DFT results

Formula, Space group, System, Method, Result
ordered Hf0.5Ti1.5Al, P-3m1, "Pb_Al, 1 in 12", r²SCAN, substitutional energy 0.8 eV
RbKS(0 1 0) surface, Pnma, 9.9 Å film, GGA-PBEsol, surface energy per unit area 0.3 J/m²